First-principles data

According to SevenNet-0 (machine-learned potential), Pb₂BiTaO₆ in P4/mmm, tetragonal has a formation energy of -1.56 eV/atom.
At the CHGNet 0.3.0+D3(BJ) (machine-learned potential) level, AgCoO2 in R-3m (+1.5% uniaxial strain along [0001]) shows a lowest optical phonon at the zone centre (negative if imaginary) of 52.51 cm⁻¹.
According to r²SCAN, a two-dimensional crystal of GaSe (+0.5% uniaxial strain along the shortest lattice vector) has an ionization potential of 6.06 eV.
According to RPBE, a two-dimensional crystal of CoTiO₂Br₂ has a magnetic moment of 0.50 μB/atom.
At the MACE-MPA-0 (machine-learned potential) level, TaNiSi₂ in P4/mmm, tetragonal (remark: without LO-TO splitting) shows a highest zone-center phonon of 308 cm-1.
According to GGA-PBEsol, In3GaAl2Sb6 in P3m1 has a volume of 31.8 Å³/atom.
According to PET-MAD-S 1.6+D3(BJ) (machine-learned potential), BaCaTi2O6 in P4/mmm (+0.75% biaxial strain in the (001) plane) has an energy relative to the unstrained cell of 1.555 meV/atom and a mean in-plane stress, positive in tension of 2.757 GPa.
According to rSCAN, SnTe in Fm-3m (on the lattice of GeTe) has a theoretical band gap of 0.00 eV. In the lab, unstrained SnTe (NaCl type, Fm-3m) shows a band gap of 0.3 eV.
According to PET-OMat-S (machine-learned potential), VTiGe2Si2 in F222 has a shear modulus (Hill average) of 103.2 GPa and a Young's modulus (Hill average) of 248.7 GPa.
At the r²SCAN level, Sn in Imma, orthorhombic (-4.5% equibiaxial strain in (001)) (remark: doubtful) shows an energy relative to the unstrained cell of 44.90 meV/atom.
At the HSE06 level, MgZnSiGeO₆ in R3, rhombohedral shows a theoretical smallest direct gap of 5.318 eV.
At the revPBE level, Cr2F5 in C2/c (-2.25% uniaxial strain along [010]) shows a magnetic moment of 1.00 μB/atom.
At the GGA-PBEsol level, Ca₂ZrSnO₆ in P4/mmm, tetragonal shows a volume of 13.4 Å³/atom.
According to rSCAN, Hf₂CoNi₃Si₄ in C222, orthorhombic has a density of states within about 0.2 eV of the Fermi level of 0.411 states/eV per atom, a spin polarisation near the Fermi level of 7.09 % and a largest spin moment on one atom of 1.098 μB.
At the B3LYP level, ordered SnS₀.₅Se₁.₅ in P3m1, trigonal shows a theoretical smallest direct gap of 2.049 eV.
At the GGA-PBE level, In₃Ga₃As₅Sb in Cm, monoclinic shows a shortest distance from Sb to its first shell of neighbours of 2.669 Å and a longest distance from Sb to its first shell of neighbours of 2.809 Å.
According to GGA-PBEsol, Y₃Sc₄N₇ in R-3m, rhombohedral (R-3m ordering, 29% unlike pairs) has an energy relative to the R3m order of -0.136 meV/atom.
At the MACE-MPA-0 (machine-learned potential) level, CdMn₃Se₄ in P3m1, trigonal (+0.8% equibiaxial strain in (0001)) shows a volume of 27.7 Å³/atom.
According to GGA-PBEsol, CoAuSi2 in Pmn21 (remark: doubtful: it includes the strain energy of another functional's geometry) has a formation energy of -0.20 eV/atom.
At the r²SCAN level, B₂NP in P-6m2, hexagonal shows an electron effective mass of 0.26 m_e.
According to GGA-PBEsol, BaSrScTaO₆ in P4/nmm, tetragonal has a density of 6.787 g/cm³, a mean distance to the nearest neighbour of 2.158 Å, a lattice constant a of 5.741 Å and a lattice constant c of 8.118 Å.
At the MS2 level, InGaPAs in Cm, monoclinic (remark: doubtful: it includes the strain energy of another functional's geometry) shows a formation energy of -0.27 eV/atom.
At the PET-OMAD-S (machine-learned potential) level, ordered Ga₀.₅Al₀.₅Sb in P-4m2, tetragonal (under 1 GPa pressure) shows a lowest optical phonon at the zone centre (negative if imaginary) of 58.94 cm⁻¹.
According to GGA-PBE, Ni₂PdSn in F-43m, cubic (same cell size and shape as Ni₂CuSn) has a mean distance to the nearest neighbour of 2.600 Å and a mean distance from the Pd site to its 8 nearest neighbours of 2.600 Å.